First-principles data

| formula | space group | system | method | remark | result |
|---|---|---|---|---|---|
| C | Fd-3m | Ce on C's site, charge +2, no free-carrier scattering | r²SCAN + T-matrix and Boltzmann transport | this method missed its lab check on dopants that give free carriers | number density of defects degrading the 300 K lattice thermal conductivity by 10% 8.8e+17 cm⁻³; number density of defects degrading the 300 K lattice thermal conductivity by 50% 1.2e+19 cm⁻³ |
| gas-phase reaction BBr3(NCMe) → BBr3 + MeCN | - | NCMe: acetonitrile | a collision-limit estimate on r²SCAN-D4//PBE0-D3(BJ) | not checked against measurements | log10 k∞ (s⁻¹), upper bound, 200 °C 12.6 |
| non-crystalline Ga-Zn oxide of metal composition Ga:Zn = 1:1 | - | Ga atom (neighbours O at 1.82, 1.82, 1.85 and 1.90 Å; nearest metal Zn at 3.07 Å; 4.17 Å from the defect) at an O vacancy holding two H (charge +1; as H2; the missing O was bonded to 2 Ga and 2 Zn; nearest metals Ga at 1.9 Å, Zn at 2.4 Å, Zn at 3.0 Å, Zn at 3.0 Å and Ga at 3.1 Å) | r2SCAN | not checked against measurements; a learned potential made the glass; this method's Ga and In couplings were 30 to 70% too small in two measured radicals; the isotropic part lacks core polarization; this form is never the stable one in HSE06 | ⁶⁹Ga Fermi-contact hyperfine constant 62.4 MHz; smallest-magnitude principal value of the ⁶⁹Ga hyperfine tensor 60.4 MHz; intermediate-magnitude principal value of the ⁶⁹Ga hyperfine tensor 60.5 MHz; largest-magnitude ⁶⁹Ga A-tensor principal component 66.3 MHz |
| antipolar orthorhombic (Pbca) Hf0.5Zr0.5O2 with Y on 3.12% of the cation sites, Gd on 3.12% of the cation sites and compensating vacancies on 1.56% of the O sites | - | stress-free, one quasi-random Hf15Zr15YGdO63 cell | r²SCAN+rVV10 | not checked against measurements | shortest edge length of the pseudo-cubic unit cell 5.029 Å; intermediate pseudocubic lattice parameter 5.095 Å; length of the longest pseudocubic cell edge 5.255 Å |
| the second transition state in the aqueous cleavage of the Si-Si bond of SiHF-Si on an edge of a ten-atom cage cut from silicon and capped with H, as on a (100) face (a cluster model of silicon) by HF | - | 3 further explicit waters, etchant at 1 mol/L, associative path; at this point: Si-Si breaks | B3LYP-D4/C-PCM | - | Si–Si distance to the leaving group 2.942 Å; imag. freq. (abs. value) 40 cm^-1 |
| monoclinic HfO2 | P21/c | As on O's site, charge +1, on the O site with 3 Hf at 2.04 to 2.14 Å | r2SCAN | such values missed their lab check | initial-state O 1s core-level binding energy shift relative to the pristine crystal for an atom 4.3 Å from the defect center 0.35 eV; initial-state O 1s core-level binding energy shift relative to the pristine crystal for an atom 4.5 Å from the defect center 0.38 eV |
| amorphous InGaZnO4 | - | O atom (bonded to 1 Ga and 3 Zn; 3.40 Å from the defect) at an O vacancy (charge 0; the missing O was bonded to 3 In and 1 Zn; nearest metals In at 1.5 Å, In at 2.0 Å, In at 2.4 Å, Zn at 2.5 Å and Zn at 3.1 Å) | LAK on r²SCAN geometries | such values missed their lab check; a learned potential made the glass | C_Q (e²qQ/h) of ¹⁷O -1.98 MHz |
| perovskite-phase SrTiO3 | - | (110) film at 0% biaxial strain, space group Cm, pseudocubic axes a ≤ b, single domain at 0 K and fixed strain | LDA | the same calculation in r2SCAN+rVV10 missed its lab check; a very soft mode makes the permittivity uncertain normal to the film; functionals disagree over twofold along one direction; functionals disagree on how polar it is; the cell is polar, so this may be a frozen ferroelectric's response; its symmetry isn't settled; omits the quantum motion that keeps real SrTiO3 non-polar | lowest eigenvalue of ε(0) 476; median eigenvalue of the static permittivity tensor εs 590; static dielectric constant εs (largest principal component) 11740 |
| CH3OH(ads) → CH3O(ads) + H(ads) on Si-terminated NbSi2(10-12) | - | - | rev-vdW-DF2 | - | dTS(O-H), breaking bond 1.25 Å; imaginary frequency of the transition state (magnitude, rigid slab) 1188 cm^-1; net Bader charge of the adsorbate at the transition state -0.45 e; ZPE correction to the forward barrier -0.19 eV |
| bare Ru(0001) surface | - | surface Ru atom (bonded to H and 9 Ru; level with the adsorbate-free surface's top heavy atom; one of 4 alike) beside reacted Ru(EtCp)2 (split into C14H16Ru (on Ru) and 2 × H (on Ru)), θ = 0.99 nm⁻² | PBEsol ΔSCF on r²SCAN+rVV10 geometries | its lab check passed, but had no case like this; other products may be lower | Fermi-referenced Ru 3d5/2 XPS binding energy calibrated to a single measured peak 279.66 eV; Ru 3d5/2 binding energy shift relative to the substrate peak -0.33 eV |
| free-standing Janus MoSSe ML (2H) containing N at one Se site | - | - | HSE06 | such sites, shapes and spins missed their lab check | overall spin moment when the charge is -1 0.0 μ_B; nearest-neighbour N–Mo distance in charge state -1 2.00 Å; Bader charge of the N atom in charge state -1 -1.20 e |
| baddeleyite (ZrO2) | - | complex of carbon at the oxygen position and a vacant oxygen site, charge +1, spin 1/2, on the O site with 4 Zr at a mean 2.21 Å and the O site with 3 Zr at a mean 2.09 Å, about C1 symmetry, nucleus: Zr with 5 O at 2.05 to 2.18 Å and 1 C at 2.18 Å, 2.18 Å from the atom with the most spin | HSE06 | this charge is never the stable one | atomic f spin population ρf (PAW sphere) 0.001 electrons |
| 2H-WS2 | P63/mmc | C on S's site next to a vacancy of W, 2H polytype, at the measured lattice, charge -2, atom: W with 1 C at 2.25 Å and 5 S at 2.37 to 2.49 Å, 2.2 Å from the defect | r2SCAN | - | ground-state q_Bader(W) 1.44 e; W Bader charge variation ΔQ with respect to the perfect lattice 0.06 e |
| methylated a-SiO2 (SiOCH model) with 2.8 Si-CH3 and 1.4 OH per nm² | - | reaction Ru(tmm)(CO)3 → Ru(tmm)(CO)2* + CO (Ru(tmm)(CO)3 = tricarbonyl(trimethylenemethane)ruthenium) at a full inhibitor layer of octylphosphonic acid (bound by OctPO3H2 + OH* → PC8H18O3* + H2O; 0.7 per nm²), 1.45 nm² surface unit cell, gas-phase pressure of 10 Pa | transition-state theory on rev-vdW-DF2//r²SCAN+rVV10 | not checked against measurements; a spectator ligand has slipped on or left its metal; from a constrained structure, not a true saddle; one patch of a glass that a learned potential made; the constraint may raise the top; the slab may have a lower form; the true top may be higher; with estimated vibrations | log10 of the forward rate constant from the adsorbed state (s⁻¹) at 250 °C -11.2 |
| gas-phase dissociation InMe2(SiH3)⁻ → InMe2⁻ + SiH3 | - | - | ωB97M-V//ωB97X-D3(BJ) | not checked against measurements | reaction energy for dissociation at 0 K 2.12 eV |
| Au | Fm-3m | Cu_Au at the (111) intrinsic stacking fault, ΔE = E(site) − E(bulk site) | r²SCAN (VASP) | not checked against measurements | site energy at 1.2 Å from the fault center (hexagonal stacking) 0.027 eV; relative energy of the site with local cubic stacking at a distance of 3.6 Å from the middle of the fault 0.011 eV; relative energy of the site with local cubic stacking at a distance of 6.0 Å from the middle of the fault 0.001 eV; relative energy of the site with local cubic stacking at a distance of 10.7 Å from the middle of the fault 0.000 eV |
| H2SO4-facilitated water attack on cluster-modeled SiO2 (SiF3-OSi(OH)3) with Si-O bond rupture in an aqueous medium | - | 1 M pre-complexed etchant, +3 explicit H2O, associative route, alternative to the lowest route found | ωB97M-V/SMD//B3LYP-D4 | this method missed its lab check; rough, as a constrained structure stands in for a saddle; the vibrations don't confirm a saddle | free energy of activation ΔG_act (25 °C, max. rise from reactants or any prior minimum) 58.8 kJ/mol |
| initially clean Al(111) after adsorption of 21.8 F atoms per nm² | - | removal of one surface atom as AlF(g), A = 0.83 nm² per surface cell | RPBE//r²SCAN+rVV10 | not checked against measurements; a rebuilt layer, which a real surface needn't reach; an upper bound | E_removal (easiest site found, any ligands from the surface) 2.46 eV |
| gas-phase reaction CH3CH2OH + cyclo[OSiH2OSiH2] → CH3CH2OSiH2OSiH2OH | - | second reactant: a molecular model of a siloxane ring of two Si; surface modeled: silica | ωB97X-D3(BJ) | - | H–O interatomic distance for the bond that reacts in the first reactant 0.96 Å; Mayer bond order (MBO) of the reactive H–O bond in the first reactant 0.98; bond distance d(Si–O) (reactant 2, reacting bond) 1.68 Å; Mayer bond order of the reacting Si-O bond in the second reactant 1.06; q_Hirshfeld(Si) at the reaction site in reactant 2 0.5 e |
| orthorhombic antipolar HfO2 (space group No. 61, Pbca) containing titanium on 6.25% of its cation sites | - | in-plane lattice fixed to the polar phase's (111) plane at -3% biaxial strain, most stable orientation of this phase, one Hf30Ti2O64 special quasirandom structure | r²SCAN+rVV10 | - | ECN of Ti 6.4; mean bond length at Ti sites 2.018 Å; ECN of Hf 6.8; mean bond length at Hf sites 2.110 Å; ECN of O 3.4; mean bond length at O sites 2.101 Å |
| Ru2La5 | C2/c | structure optimized with r2SCAN, axes chosen so that a > c > b | LAK + Boltzmann transport with a constant mean free path | not checked against measurements | orbital magnetoresistance with the field perpendicular to the current (three-axis average, field × mean free path = 100 T nm) 6.2 %; orbital magnetoresistance with the field perpendicular to the current (three-axis average, field × mean free path = 1000 T nm) 120 %; orbital Δρ∥/ρ0 averaged over three axes at Bℓ = 100 T·nm 3.3 %; orbital Δρ∥/ρ0 averaged over three axes at Bℓ = 1000 T·nm 45 % |
| transfer of one C atom from CCHCHCHC* to the Si/Ti-terminated C54-TiSi2(131) surface (axes a < b < c) to give CHCHCHC* and C* | - | - | optB88-vdW//rev-vdW-DF2 | not checked against measurements; the surface itself rearranges | reaction energy with each species adsorbed separately 0.25 eV |
| Al2O3 on GaAs(001) (Ga-term.) | - | model's 58 O atoms bonded to three Al in the amorphous Al2O3 in a stack | PBEsol on HSE06 geometries | atoms' shifts narrowly missed their lab check; one small model of the interface | ⟨ΔEB⟩ of O 1s (initial state, zero at the mean line inside the amorphous Al2O3) -0.08 eV; minimum initial-state O 1s core-level shift relative to the mean line inside the amorphous Al2O3 -0.91 eV; upper end of the range of initial-state O 1s binding-energy shifts from the average line inside the a-Al2O3 0.69 eV |
| non-crystalline In-Ga oxide of metal composition In:Ga = 1:1 | - | O atom (neighbours Ga at 1.89 Å (which has 4 O), Ga at 1.92 Å (5 O), Ga at 2.08 Å (5 O), In at 2.30 Å (6 O); 2.45 Å from the defect) at an O vacancy holding two H (charge 0; as two H on metals; the missing O was bonded to 1 In and 2 Ga; nearest metals Ga at 1.9 Å, Ga at 2.0 Å, In at 2.2 Å, In at 3.2 Å and Ga at 3.2 Å) | r²SCAN ΔSCF | not checked against measurements; a learned potential made the glass | XPS chemical shift ΔEb of the O 1s level relative to its mean in the defect-free film 0.37 eV |
| the reaction COH* → CO* + H* on Si-terminated IrSi(011) (axes b < a < c) | - | - | rev-vdW-DF2 | not checked against measurements | reaction energy with each species adsorbed separately -1.03 eV |
| amorphous Al2O3 with 7.2 OH per nm² | - | reaction C2H2N3* + H2 → triazole + H* at a full inhibitor layer of 1,2,4-triazole (bound by triazole + OH* → C2H2N3* + H2O; 2.7 per nm²), 1.11 nm² cell | r²SCAN+rVV10 | one patch of a glass that a learned potential made; the slab has a lower form | zero-point energy of the transition state less that of the separated reactants 0.11 eV |
| Mo(110), with half a layer of O in threefold hollows (2×1) | - | C atom (in CH3; bonded to 3 H, and to 3 Mo of the surface) of reacted HfCp2Me2 (split into C11H13Hf (on O) and CH3 (on Mo)), coverage 0.89 per nm² | PBEsol ΔSCF on r²SCAN+rVV10 geometries | its lab check passed, but had no case like this; other products may be lower | Fermi-referenced C 1s XPS binding energy calibrated to a single measured peak 284.02 eV |
| the reaction HCOOH* → CHOH* + O* on Ir(111) | - | - | rev-vdW-DF2 | not checked against measurements | reaction energy with each species adsorbed separately 0.15 eV |
| the aqueous half-reaction [MoOF3(H2O)2] + H⁺ + e⁻ ⇌ [MoF3(OH)(H2O)2] | - | - | PBE0-D3(BJ)/SMD//B3LYP-D4 with no outer waters | the same calculation in ωB97M-V/SMD missed its lab check; the method's mean absolute error on like measurements is 0.38 V | E°_red (vs. SHE) -0.24 V |
| the gas-phase reaction MoO2Et2 → MoO2HEt + C2H4 | - | - | PBE0-D3(BJ) | not checked against measurements | reaction enthalpy at 298 K 135.3 kJ/mol; reaction entropy ΔSr (298 K, 1 bar) 137 J/(mol K) |
| interstitial Zn in amorphous SiO2 | - | q = 0, average of the lowest-energy sites of the cells | r2SCAN | a learned potential made the glass | QB(Zn) 0.08 e; spin moment of the whole cell (N↑ − N↓) 0 μ_B |
| sellaite (MgF2) | - | boron at the magnesium position | DD-RSH-CAM | this method missed its lab check on levels | free-to-bound emission linewidth at 300 K (hole capture in charge state 0) 1.38 eV |